| formula | space group | case | functional | remark | result |
|---|---|---|---|---|---|
| zinc-blende GaP | F-43m | Cd on Ga's site next to Te on P's site, charge 0, atom: Ga with 3 P at 2.33 to 2.34 Å and 1 Te at 2.60 Å, 2.6 Å from the defect | HSE06 ΔSCF on r²SCAN geometries | such values missed their lab check, which had only other elements; one k-point can split like atoms by about 0.3 eV | core-level Ga 2p binding-energy shift (relative to the perfect crystal) 0.23 eV |
| amorphous oxide of In and Ga in the atomic ratio 2:1 | - | Ga atom (neighbours O at 1.90, 1.93, 1.94 and 2.06 Å; H at 1.57 Å; nearest metal Ga at 3.04 Å; 1.57 Å from the defect) at an O vacancy holding one H (charge -1; as H on metal; the missing O was bonded to 1 In and 2 Ga; nearest metals In at 1.5 Å, Ga at 2.1 Å, Ga at 2.1 Å, In at 3.2 Å and Ga at 3.4 Å) | r²SCAN ΔSCF | not checked against measurements; a learned potential made the glass; the structure isn't a minimum in HSE06; it may ionize in a larger cell; metals trap two of the electrons, and in HSE06 such forms are almost never as stable as charge +1; without the cell's charged background, about 0.2 eV higher per unit of positive charge | core-level Ga 2p binding-energy shift (relative to its element's mean in the defect-free film) -0.41 eV |
| amorphous oxide of Ga and Zn in the atomic ratio 1:5 | - | Ga atom (neighbours O at 1.79, 1.86 and 1.90 Å; H at 1.59 Å; nearest metal Zn at 3.00 Å; 1.59 Å from the defect) at an O vacancy holding one H (charge -1; as H on metal; the missing O was bonded to 1 Ga and 3 Zn; nearest metals Ga at 1.7 Å, Zn at 1.8 Å, Zn at 2.3 Å, Zn at 2.6 Å and Zn at 3.1 Å) | HSE06 ΔSCF on r²SCAN geometries | not checked against measurements; a learned potential made the glass; it may ionize in a larger cell; metals trap two of the electrons, and in HSE06 such forms are almost never as stable as charge +1; without the cell's charged background, about 0.2 eV higher per unit of positive charge | core-level Ga 2p binding-energy shift (relative to its element's mean in the defect-free film) -0.19 eV |
| amorphous InGaZnO4 of low density (5.53 g/cm³) | - | metal atom (of those within 4 Å) whose 1s level changes most at interstitial H (charge +1) | LAK ΔSCF on r²SCAN geometries | not checked against measurements; a learned potential made the glass; without the cell's charged background, about 0.2 eV higher per unit of positive charge; some sites include a lasting rearrangement of the glass | core-level Ga 2p binding-energy shift (relative to its element's mean in the defect-free film, mean over 12 sites where that is Ga) 0.25 eV; core-level Ga 2p binding-energy shift (relative to its element's mean in the defect-free film, lowest of 12 sites where that is Ga) -0.10 eV; core-level Ga 2p binding-energy shift (relative to its element's mean in the defect-free film, highest of 12 sites where that is Ga) 0.72 eV; core-level Ga 2p binding-energy shift (relative to its element's mean in the defect-free film, mean over the 9 sites where it's bonded to 4 O) 0.30 eV; core-level Ga 2p binding-energy shift (relative to its element's mean in the defect-free film, mean over the 3 sites where it's bonded to 5 O) 0.11 eV; core-level In 3d binding-energy shift (relative to its element's mean in the defect-free film, mean over 12 sites where that is In) 0.25 eV |
| amorphous oxide of In and Ga in the atomic ratio 1:2 | - | Ga atom (neighbours O at 1.81, 1.84, 1.85 and 1.89 Å; nearest metal Ga at 2.91 Å), defect-free, quenched sample 4 | r²SCAN ΔSCF | not checked against measurements; a learned potential made the glass | core-level Ga 2p binding-energy shift (relative to its element's mean in the defect-free film) -0.24 eV |
| non-crystalline In–Ga–Zn oxide with [In]:[Ga]:[Zn] = 1:4:1 | - | Ga atom (neighbours O at 1.81, 1.82, 1.86 and 1.89 Å; nearest metal Zn at 2.92 Å; 2.44 Å from the defect) at interstitial H (charge +1; as a hydroxyl; nearest metals Ga at 2.4 Å, In at 2.7 Å, Ga at 3.0 Å, Zn at 3.1 Å and Ga at 3.4 Å) | LAK ΔSCF on r²SCAN geometries | not checked against measurements; a learned potential made the glass; without the cell's charged background, about 0.2 eV higher per unit of positive charge | core-level Ga 2p binding-energy shift (relative to its element's mean in the defect-free film) 0.09 eV |
| Al2O3/GaN(0001) interface | - | Ga atom (bonded to 1 O at 1.93 Å and 3 N at 1.93 to 1.95 Å; bonded to the added O; 1.6 Å into the GaN from the interface at the N face (000-1) of GaN) at an N dangling bond (backed by three Ga) with O in place of the N (charge 0; 1.2 Å into the GaN from the interface at the N face (000-1) of GaN) in a stack | r²SCAN ΔSCF on HSE06 geometries | atoms' shifts narrowly missed their lab check; one small model of the interface; the glass has partly ordered | core-level Ga 2p binding-energy shift (relative to the mean line inside the GaN without the defect) 0.43 eV |
| amorphous In-Ga-Zn oxide (In:Ga:Zn = 1:3:6) | - | Ga atom (with a share of the trapped electrons; neighbours O at 1.88, 1.90 and 1.94 Å; nearest metal Zn at 2.53 Å; 1.61 Å from the defect) at an O vacancy (charge 0; the missing O was bonded to 1 Ga and 3 Zn; nearest metals Ga at 1.6 Å, Zn at 1.6 Å, Zn at 2.1 Å, Zn at 2.4 Å and Ga at 3.4 Å) | r²SCAN ΔSCF | not checked against measurements; a learned potential made the glass | core-level Ga 2p binding-energy shift (relative to its element's mean in the defect-free film) -0.57 eV |
| amorphous oxide of In and Ga in the atomic ratio 3:1 | - | Ga atom (with a share of the trapped electrons; neighbours O at 1.84, 1.85 and 2.01 Å; nearest metal In at 2.68 Å; 1.64 Å from the defect) at an O vacancy (charge 0; the missing O was bonded to 2 In and 1 Ga; nearest metals In at 1.6 Å, Ga at 1.6 Å, In at 2.3 Å, In at 3.2 Å and Ga at 3.5 Å) | r²SCAN ΔSCF | not checked against measurements; a learned potential made the glass | core-level Ga 2p binding-energy shift (relative to its element's mean in the defect-free film) -0.32 eV |
| rutile GeO2 | - | V_O-Ga_Ge, charge -1, atom: Ga with 5 O at 1.87 to 1.91 Å, part of the defect | PBEsol ΔSCF on r²SCAN geometries | such values missed their lab check, which had only other elements | core-level Ga 2p binding-energy shift (relative to Ga on Ge's site at charge -1) 0.33 eV |
| non-crystalline In–Ga–Zn oxide with [In]:[Ga]:[Zn] = 3:2:1 | - | metal with a share of the trapped electrons at an O vacancy (charge 0) | r²SCAN ΔSCF | not checked against measurements; a learned potential made the glass; some sites aren't minima in HSE06; some sites include a lasting rearrangement of the glass | core-level Ga 2p binding-energy shift (relative to its element's mean in the defect-free film, mean over 19 sites where that is Ga) -0.47 eV; core-level Ga 2p binding-energy shift (relative to its element's mean in the defect-free film, lowest of 19 sites where that is Ga) -0.77 eV; core-level Ga 2p binding-energy shift (relative to its element's mean in the defect-free film, highest of 19 sites where that is Ga) -0.01 eV; scatter (1σ) of the core-level Ga 2p binding-energy shift (over 19 sites where that is Ga) 0.20 eV |
| Al0.25Ga0.75N grown pseudomorphically on GaN(0001) | - | Ga atom (bonded to 3 N at 1.98 to 2.10 Å and 1 Ga at 2.67 Å; 1.8 Å from the defect's centre; 1.7 Å into the Al0.25Ga0.75N from the interface at the Ga face (0001) of GaN) at an N vacancy (charge -1; 1.0 Å into the Al0.25Ga0.75N from the interface at the Ga face (0001) of GaN) in a stack | HSE06 ΔSCF | atoms' shifts narrowly missed their lab check; one small model of the interface; the alloy is an ordered stand-in; includes this model's interface dipole | core-level Ga 2p binding-energy shift (relative to the mean line inside the GaN without the defect) -0.74 eV |
| beta-Ga2O3 | C2/m, #12 | S_O-Be_Ga, charge -1, on the Ga site with 4 O at 1.84 to 1.87 Å and the O site with 3 Ga at 1.84 to 1.94 Å, atom: Ga with 5 O at 1.94 to 2.11 Å and 1 S at 2.26 Å, 2.3 Å from the defect | HSE06 ΔSCF on r²SCAN geometries | such values missed their lab check, which had only other elements | core-level Ga 2p binding-energy shift (relative to the same site in the perfect crystal) -0.48 eV; core-level Ga 2p binding-energy shift (relative to the mean over Ga's sites in the perfect crystal) -0.52 eV |
| amorphous oxide of Ga and Zn in the atomic ratio 1:1 | - | Ga atom (neighbours O at 1.84, 1.89 and 1.90 Å; H at 1.55 Å; nearest metal Ga at 2.90 Å; 1.55 Å from the defect) at an O vacancy holding one H (charge +1; as H on metal; the missing O was bonded to 3 Ga; nearest metals Ga at 1.9 Å, Ga at 2.4 Å, Ga at 2.8 Å, Zn at 2.9 Å and Zn at 3.4 Å) | HSE06 ΔSCF on r²SCAN geometries | not checked against measurements; a learned potential made the glass; without the cell's charged background, about 0.2 eV higher per unit of positive charge | core-level Ga 2p binding-energy shift (relative to its element's mean in the defect-free film) -0.22 eV |
| monoclinic ZrO2 | P21/c, #14 | Ga_Zr-C_O, charge -3, on the O site with 4 Zr at 2.15 to 2.27 Å, atom: Ga with 3 O at 1.90 to 2.06 Å and 1 C at 1.95 Å, part of the defect | HSE06 ΔSCF on r²SCAN geometries | such values missed their lab check, which had only other elements | core-level Ga 2p binding-energy shift (relative to Ga on Zr's site at charge -1) -1.20 eV |
| wurtzite AlN | P63mc, #186 | Zr_Al-Ga_Al, charge +1, atom: Ga with 4 N at 1.93 to 1.97 Å, part of the defect | r²SCAN ΔSCF | such values missed their lab check, which had only other elements | core-level Ga 2p binding-energy shift (relative to Ga on Al's site at charge 0) 0.55 eV; initial-state part of the Ga 2p shift (relative to Ga on Al's site at charge 0) 0.59 eV; final-state (screening) part of the Ga 2p shift (relative to Ga on Al's site at charge 0) -0.04 eV |